First-principles data

At the r²SCAN+rVV10 level, Pb2Bi2S5 [P3m1] (P3m1 order with 36% unlike pairs) (remark: doubtful: it includes the strain energy of another functional's geometry) shows an energy measured from that of the P-3m1 ordering with an unlike-pair fraction of 29% of 23.67 meV/atom. According to DFT (LDA), trigonal Ge2Bi2S5 [P-3m1, No. 164] (P-3m1 ordering, 14% unlike pairs) (remark: doubtful: it includes the strain energy of another functional's geometry) has an energy measured from that of the P-3m1 ordering with an unlike-pair fraction of 29% of 52.86 meV/atom. At the r²SCAN+rVV10 level, trigonal Sn2As2Se5 [P-3m1, No. 164] (P-3m1 ordering, 14% unlike pairs) shows an energy measured from that of the P-3m1 ordering with an unlike-pair fraction of 29% of 0.203 meV/atom.